- low-density a-InGaZnO<sub>4</sub> model with ρ = 5.24 g·cm⁻³, In atom (neighbours O at 2.06, 2.13, 2.13, 2.17 and 2.21 Å; nearest metal Zn at 2.91 Å; 6.48 Å from the defect) at an O vacancy holding one H (charge 0; as H on metal; the missing O was bonded to 1 In, 1 Ga and 1 Zn; nearest metals Zn at 1.9 Å, In at 2.3 Å, Ga at 3.2 Å, In at 3.7 Å and In at 3.8 Å): DFT (r2SCAN) (remark: not checked against measurements; a learned potential made the glass; it may ionize in a larger cell; this method's Ga and In couplings were 30 to 70% too small in two measured radicals; the isotropic part lacks core polarization; this form is never the stable one in HSE06) isotropic hyperfine interaction with the indium-115 nucleus 457 MHz, ¹¹⁵In hyperfine coupling tensor principal component (smallest in magnitude) 457 MHz, intermediate-magnitude principal value of the ¹¹⁵In hyperfine tensor 457 MHz, ¹¹⁵In HFCC (largest-magnitude principal component) 459 MHz